First-principles data

AuAlSb4O12 [P2/m], biaxially strained by +0.8% in the (010) plane by PBE => volume 12.6 Å³ per atom
GeTiO4 [Pmmm] by PBEsol => volume 9.9 Å³ per atom